First-principles data

r2SCAN predicts that Rb2PdHg2Cl8 in C2/m (+1.5% shear, axes [010] and [001]) has a softest optical mode frequency at q = 0 (negative if unstable) of 20.19 1/cm, an average electronic part of the relative permittivity of 3.193 and a long-wavelength index of refraction (isotropic average) of 1.787.

r2SCAN gives Rb3Ag3Sb2 in R-3m a softest optical mode frequency at q = 0 (negative if unstable) of 40.89 1/cm.

r2SCAN predicts that Zn5STe4 in R3m has a softest optical mode frequency at q = 0 (negative if unstable) of 32.00 1/cm, a lattice thermal conductivity (κ_xx + κ_yy + κ_zz)/3 at 300 K of 5.905 W/m-K, a lattice contribution to the thermal conductivity normal to the c axis at 300 K of 6.121 W/m-K and an average κ_L at 300 K (isotopically pure) of 6.015 W/m-K.

HSE06 predicts that K5AgO2S in P4/mmm (on the lattice of K5AuO2S) has a softest optical mode frequency at q = 0 (negative if unstable) of 51.81 1/cm.

PET-OMat-S (machine-learned potential) predicts that WRuIr2 in I-4m2 (using the WRuNi2 cell parameters) has a softest optical mode frequency at q = 0 (negative if unstable) of 168.8 1/cm.

SevenNet-l3i5 (machine-learned potential) predicts that Mo4V2C3 in P31m has a softest optical mode frequency at q = 0 (negative if unstable) of 134.5 1/cm.

r²SCAN+D3(BJ) predicts that Ga3BP3Bi in Amm2 has a softest optical mode frequency at q = 0 (negative if unstable) of 66.89 1/cm.

HSE06 predicts that MgHfAg4 in Cmmm (pressurized to 6 GPa) has a softest optical mode frequency at q = 0 (negative if unstable) of 32.03 1/cm.